Computed values

[r²SCAN-D4//ωB97X-D3(BJ)] gaseous Cr(OH)2⁻, sextet, anion of: dihydroxochromium: electronic energy of the quartet relative to the sextet = 0.40 eV
[PBE0-D3(BJ)//ωB97X-D3(BJ)] gaseous MoCl(NCMe)2, name: bis(acetonitrile)chloromolybdenum: electronic energy of the quartet relative to the sextet = 0.13 eV
[PBE0-D3(BJ)//ωB97X-D3(BJ)] gaseous MoCl(NMe2)⁻, sextet, anion of: chloro(dimethylamido)molybdenum (remark: a ground state's spin is unsure): electronic energy of the quartet relative to the sextet = 0.38 eV
[B2GP-PLYP-D3(BJ)//ωB97X-D3(BJ)] gaseous OsI2⁺, sextet, cation of: osmium diiodide: electronic energy of the quartet relative to the sextet = 0.11 eV
[ωB97M-V//ωB97X-D3(BJ)] gaseous Mo(CO)(PH3)⁺, sextet, cation of: carbonyl(phosphine)molybdenum: electronic energy of the quartet relative to the sextet = 0.35 eV
[PBE0-D3(BJ)//ωB97X-D3(BJ)] gaseous OsF2⁺, sextet, cation of: osmium difluoride: electronic energy of the quartet relative to the sextet = 0.36 eV
[PBE0-D3(BJ)//ωB97X-D3(BJ)] gaseous W(CO)(N2)⁺, sextet, cation of: carbonyl(dinitrogen)tungsten: electronic energy of the quartet relative to the sextet = 0.36 eV
[r²SCAN-D4//ωB97X-D3(BJ)] gaseous MoMe2⁻, sextet, anion of: dimethylmolybdenum (remark: a ground state's spin is unsure): electronic energy of the quartet relative to the sextet = 0.02 eV
[PBE0-D3(BJ)//ωB97X-D3(BJ)] gaseous FeOF, name: fluorooxoiron (remark: the quartet is spin-contaminated, so the true gap may differ much; a ground state's spin is unsure): electronic energy of the quartet relative to the sextet = 0.18 eV
[PBE0-D3(BJ)//ωB97X-D3(BJ)] gaseous MoCl(NCMe), name: (acetonitrile)chloromolybdenum (remark: a ground state's spin is unsure): electronic energy of the quartet relative to the sextet = 0.07 eV
[B2GP-PLYP-D3(BJ)//ωB97X-D3(BJ)] gaseous FeF2(CO)2⁺, sextet, cation of: dicarbonyldifluoroiron (remark: a ground state's spin is unsure): electronic energy of the quartet relative to the sextet = 0.24 eV
[PBE0-D3(BJ)//ωB97X-D3(BJ)] gaseous CrS⁻, sextet, anion of: chromium monosulfide (remark: the quartet is spin-contaminated, so the true gap may differ much): electronic energy of the quartet relative to the sextet = 0.61 eV
[B2GP-PLYP-D3(BJ)//ωB97X-D3(BJ)] gaseous CrI2⁺, sextet, rearranged, cation of: chromium diiodide (remark: the quartet is spin-contaminated, so the true gap may differ much): electronic energy of the quartet relative to the sextet = 0.16 eV
[r²SCAN-D4//ωB97X-D3(BJ)] gaseous Cr(CO)3⁻, sextet, anion of: tricarbonylchromium (remark: the quartet is spin-contaminated, so the true gap may differ much; a ground state's spin is unsure): electronic energy of the quartet relative to the sextet = 0.14 eV
[PBE0-D3(BJ)//ωB97X-D3(BJ)] gaseous RuI4⁻, sextet, anion of: ruthenium tetraiodide (remark: a ground state's spin is unsure): electronic energy of the quartet relative to the sextet = 0.14 eV, electronic energy of the doublet relative to the sextet = 0.23 eV
[r²SCAN-D4//ωB97X-D3(BJ)] gaseous Fe(O2CH), name: (formato)iron (remark: the quartet is spin-contaminated, so the true gap may differ much; a ground state's spin is unsure): electronic energy of the quartet relative to the sextet = 0.37 eV